1. adsorbate-free Ru(0001), C atom (bonded to 2 H, C and I) of intact adsorbed EtI, surface coverage 0.99 nm⁻²: PBEsol ΔSCF on r2SCAN+rVV10 geometries (remark: not checked against measurements; at best metastable, as a reacted form is lower) core-level C 1s binding-energy shift (relative to C bonded to 2 H, C and I in gaseous EtI, after adding the adsorbate-free surface's work function) -2.52 eV
2. Al₃Nb (space group I4/mmm, no. 139), stoichiometric, D0_22 structure: r2SCAN + transition-state theory with r2SCAN vibrations (remark: this method missed its lab check on diffusion in compounds; leaves out a mechanism that could be faster; uses lower magnetic states in which it wasn't relaxed; a lower path may exist) Ea(Df.u., ∥ c, 300 °C) for net transport of whole formula units, non-tracer 5.26 eV, log10 of the mass-transport (not tracer) diffusion coefficient of whole formula units in cm²/s at 100 °C along the c axis -70.2, log10 of the mass-transport (not tracer) diffusion coefficient of whole formula units in cm²/s at 300 °C along the c axis -45.4, log10 of the mass-transport (not tracer) diffusion coefficient of whole formula units in cm²/s at 400 °C along the c axis -38.6, D0,c(formula unit), net transport, not tracer 6 cm²/s, diffusional activation volume, net transport of stoichiometric formula units rather than tracer, c direction 1.65 atomic volumes
3. Pd(001)/P4mm-PbTiO₃(001)/Pd(001) junction in short circuit, 16 cation planes thick, ending in TiO2 below and PbO above, fcc Pd strained to fit the film, abrupt single-domain model, at the bottom electrode: r2SCAN+rVV10 (remark: this method missed its lab check; carriers spilled into the film in r2SCAN+rVV10, so barriers and fields reflect a pinned band edge, not the interface; includes any change in the interface's bonding) ΔΦB for electrons (P away from electrode − P toward electrode) 1.16 eV, electron barrier for polarization away from the electrode minus that for polarization toward it, with the difference scaled to a thick film 1.61 eV, effective screening length of the electrodes 0.077 Å
4. SiH3(NMe2) adsorbed on AlN(0001), with NH2 on three in four of the top Al atoms and NH3 on the rest, coverage 1.00 per nm², intact: r2SCAN+rVV10 (remark: the slab has an unscreened polarization field) total Bader charge summed over the adsorbate atoms, net of nuclear charge 0.01 e, adsorption-induced change in vacuum level, ΔE_vac -0.13 eV
5. electron-attachment-induced cleavage of vapor-phase RuCl₃(NH₂) into neutral RuCl₂(NH₂) and the atomic chlorine anion: B2GP-PLYP-D3(BJ)//ωB97X-D3(BJ) (remark: not checked against measurements) Eth (thermochemical, 0 K) -0.72 eV
6. low-density amorphous structure of InGaZnO₄ at 5.53 grams per cubic centimetre, In atom (with a share of the trapped electrons; neighbours O at 2.20, 2.24, 2.26 and 2.34 Å; nearest metal Zn at 2.70 Å; 3.88 Å from the defect) at interstitial H (charge -1; as a hydroxyl; nearest metals In at 2.5 Å, In at 2.7 Å, Ga at 2.9 Å, In at 3.0 Å and Ga at 3.0 Å): HSE06 ΔSCF on r2SCAN geometries (remark: not checked against measurements; a learned potential made the glass; it may ionize in a larger cell; metals trap two of the electrons, and in HSE06 such forms are almost never as stable as charge +1; without the cell's charged background, about 0.2 eV higher per unit of positive charge) XPS chemical shift ΔEb of the In 3d level relative to its mean in the defect-free film -0.70 eV
7. 4H-SiC, Hᵢ diffusion, path: the lowest for long-range travel within one plane, charge -1: r2SCAN (remark: a rival form or path lies close; not checked against measurements) diffusion barrier at -1.5% volume change under isotropic (hydrostatic) strain 2.523 eV, diffusion barrier at +1.5% volume change under isotropic (hydrostatic) strain 2.411 eV, diffusion barrier at -2% equibiaxial strain in the (001) plane 2.559 eV, diffusion barrier at +2% equibiaxial strain in the (001) plane 2.338 eV, minimum hopping barrier among orientations at ε = -1% under uniaxial stress σ ∥ [100] 2.483 eV
8. initially bare α-Al2O3(0001), after replacing 5.1 O per nm² by 2 Cl each, reaction O(surface) + Cl2(g) → 2 Cl(surface) + 1/2 O2(g), 1.37 nm² cell: HSE06//r2SCAN+rVV10 (remark: not checked against measurements; a rebuilt layer, which a real surface needn't reach) mean ΔE_rxn from zero up to this coverage -0.09 eV